Within r²SCAN, a Ga atom (bonded to 4 O; 3.76 Å from the defect) at an O vacancy holding two H (charge 0; as two H on metals; the missing O was bonded to 1 Ga and 2 Zn; nearest metals Zn at 1.5 Å, Zn at 2.7 Å, Zn at 2.8 Å, Zn at 3.5 Å and Ga at 3.5 Å) in amorphous form of InGaZnO4 (remark: not checked against measurements; a learned potential made the glass; the structure isn't a minimum in HSE06; includes a lasting rearrangement of the glass; with the core hole its sign may differ) is found to have an initial-state ΔBE(Ga 1s) vs. the Ga mean in the defect-free film of 0.02 eV and an initial-state ΔBE(Ga 1s) vs. the same atom without the defect of -0.23 eV.